Computed values

1. ZrVHg [I4mm]: DFT (PBEsol) density of states N(E) averaged over approximately E_F ± 0.2 eV 1.060 states/eV per atom, average v_F 2.775 10⁵ m/s